Calculated properties

## Na$_{2}$FeSnS$_{4}$ (Fmm2), on the lattice of Ag2FeSnS4
rSCAN results
net magnetic moment μ: 0.0 μB per atom

## MnPt$_{7}$ (Cmmm), +1.5% biaxial strain in the (001) plane, other dimensions held
GGA-PBEsol results
net magnetic moment μ: 0.6 μB per atom